Simulation summary

WS₂ 6-layer stack, stacking order AbA CaC AbA CaC AbA BcB (bottom to top), stacking order: bottom → top, anions: uppercase by r2SCAN+rVV10 (remark: not checked against measurements) => proportion of the valence-band-edge state localised in layer 6 from the bottom 6 %, EC − E_vac,top at 0.53 of the Γ→K path -4.151 eV, CBM weight on layer 1 from the bottom 6 %, CBM weight on layer 2 from the bottom 22 %, CBM weight on layer 3 from the bottom 25 %, CBM weight on layer 4 from the bottom 30 %